DFT results

According to rev-vdW-DF2, the band of the rock of CH3 bonded to C (mixed with the C-C stretch of CH2 bonded to C and Si; the lower in wavenumber of 2 such; one mode per cell) at the reacting site after the step O-H* + Si(nPr)Cl3 → O-Si(nPr)Cl2* + HCl on amorphous SiO₂ surface carrying 4.1 × 10¹⁴ OH/cm² (1.5 nm² per periodic cell) (remark: not checked against measurements; one small patch, and a learned potential made the glass; the product may have lower forms) has an IR band intensity per simulation cell (electric field along the surface normal) of 10 km/mol. According to r2SCAN+rVV10, the band of the antisymmetric stretch of H bonded to two Si (one mode per cell) at the reacting site after the step Cl* + H* → HCl(g) (with both atoms from the first of two neighbouring top atoms that aren't dimerised (SiH-Cl and SiH-H); each site atom also has an outer H) on (001) face of silicon (2×1 structure, rest of the surface covered with H) (2.4 nm² per periodic cell) (remark: not checked against measurements; this method's intensities are noisy on Si and Ge, and weak ones by twofold or more; the product may have lower forms) has an IR band intensity per simulation cell (electric field along the surface normal) of 5.5 km/mol. According to rev-vdW-DF2, the band of the antisymmetric N-H stretch of hydrogen-bonded NH2 bonded to Si (one mode per cell) at the reacting site after the step N-H* + HfCp(NMe2)3 → N-Hf(C5H5)(NMe2)2* + HNMe2 on (0001) face of beta-Si₃N₄ carrying 6.0 NH₂ sites and 6.0 NH sites per nm² (1.5 nm² per periodic cell) (remark: not checked against measurements; the product may have lower forms) has an IR band intensity per simulation cell (electric field along the surface normal) of 21 km/mol. According to rev-vdW-DF2, the band of the O-H stretch of OH bonded to Si (the lower in wavenumber of 2 such; one mode per cell) on amorphous Si₂N₂O slab bearing 1.7 NH₂, 3.4 OH and 3.4 NH per square nanometer of surface (1.2 nm² per periodic cell) (remark: not checked against measurements; one small patch, and a learned potential made the glass) has an IR band intensity per simulation cell (electric field along the surface normal) of 14 km/mol.